DFT results

Within HSE06 ΔSCF on r2SCAN+rVV10 geometries, a Cl atom (in CH3Cl3Mo; bonded to Mo; one of 3 alike) of the adsorbed product of the step O-MoCl4* + AlMe3 → O-MoMeCl3* + AlMe2Cl (earlier: MoCl5 binds at O-H and loses Cl as HCl) on α-cristobalite SiO2(101) with 4.9 single silanols per nm² (coverage 0.61 per nm²) (remark: not checked against measurements; the product may have lower forms) is found to have a core-level Cl 2p3/2 binding-energy shift (relative to Cl bonded to H in gaseous HCl) of -2.58 eV.